Calculated properties

reaction Al(C2H5)* → Al* + C2H5* on Al-terminated Al3Ti(110) precovered with 10.7 C per nm², 1.4 nm² cell | harmonic transition-state theory on optB88-vdW//rev-vdW-DF2 (remark: the same calculation in rev-vdW-DF2 missed its lab check on clean surfaces' barriers; the surface itself rearranges; the layer has a lower arrangement that the search missed; may include a further rebuilding of the surface) | log10 of the forward rate coefficient in s⁻¹ at 200 °C 3.9 | log10 of the forward rate coefficient in s⁻¹ at 300 °C 5.4 | log10 of the forward rate coefficient in s⁻¹ at 400 °C 6.4
gas-phase reaction Nb(SiH3)F4 → NbF4 + SiH3 | a collision-limit estimate on ωB97M-V//PBE0-D3(BJ) (remark: not checked against measurements) | log10 of an upper bound on the high-pressure rate constant in s⁻¹ at 200 °C -0.9 | log10 of an upper bound on the high-pressure rate constant in s⁻¹ at 300 °C 2.4 | log10 of an upper bound on the high-pressure rate constant in s⁻¹ at 400 °C 4.7
the reaction CH3CH2CH3* → CH3CH2CH2* + H* on Al-terminated NiAl(100) | harmonic transition-state theory on rev-vdW-DF2 (remark: this method missed its lab check on barriers) | log10 of the forward rate coefficient in s⁻¹ at 200 °C 3.4 | log10 of the forward rate coefficient in s⁻¹ at 300 °C 4.8 | log10 of the forward rate coefficient in s⁻¹ at 400 °C 5.9 | log10 of the site-normalized backward rate constant in s⁻¹ at unit coverages, 300 °C -0.3 | log10 of the reaction probability per incident gas molecule at 300 °C -7.8
SiC (P63mc), B on Si's site at the Si core of the Frank partial of vacancy type, 4H polytype, Burgers vector 1/4[0001], line along ⟨11-20⟩, fault plane (0001), lowest core structure found, one defect per 12.3 Å of line | dielectric-dependent r²SCAN hybrid on r²SCAN geometries (remark: the same calculation in r2SCAN missed its lab check in Si) | defect–dislocation binding energy at midgap E_F, q = +1 at the core and q = -1 in the bulk, positive for attraction 1.28 eV
Si(001)-2×1 surface without adsorbates, band of the antisymmetric Si-Cl stretch of Cl bonded to Si (one mode per cell) at the reacting site after the step SiH2Cl2(g) → SiHCl2* + H* (at the two atoms of one dimer (bare Si and bare Si)), 2.4 nm² cell | r²SCAN+rVV10 (remark: not checked against measurements; the product may have lower forms) | infrared band strength per cell for out-of-plane polarisation 0.2 km/mol
zincblende GaP (F-43m, #216), Sn at the P position (Sn_P), charge +1, spin 1, about C3v symmetry, nucleus: Ga with 4 P at 2.35 to 2.38 Å, 5.98 Å from the atom with the most spin, mean of 6 alike | HSE06 (remark: the ground state is unsure; the isotropic part lacks core polarization) | ⁶⁹Ga isotropic hyperfine coupling 4.23 MHz | dipolar hyperfine coupling T(⁶⁹Ga) (A∥ = A_iso + 2T) 3.34 MHz
monoclinic ZrO₂ (P2₁/c, #14), Be at the Zr position (Be_Zr), charge 0, atom: Zr with 7 O at 2.04 to 2.29 Å and 1 Be at 2.79 Å, 2.8 Å from the defect | HSE06 ΔSCF on r²SCAN geometries (remark: such values missed their lab check, which had only other elements; metastable, as the same atoms form a lower defect) | Zr 3d core-electron binding energy shift (ΔCEBE) relative to the pristine lattice -0.04 eV
rhombohedral YOF (R-3m, #166), Rh at the Y position (Rh_Y), with the pure elements as reservoirs | HSE06 (remark: a hybrid suits this metal reservoir poorly; not checked against measurements) | charge-state -1 formation energy (E_F at the VB maximum) 12.54 eV | charge-state -2 formation energy (E_F at the VB maximum) 16.28 eV | charge-state -3 formation energy (E_F at the VB maximum) 22.10 eV | charge-state -4 formation energy (E_F at the VB maximum) 28.13 eV